DFT results

At the PET-OMat-S (machine-learned potential) level, C₄MgSr (C2/m) (remark: doubtful: the cell and its end members may not have kept one structure) shows an energy of mixing from MgC2 and SrC2 in the C2/m structure of -3.238 meV/atom.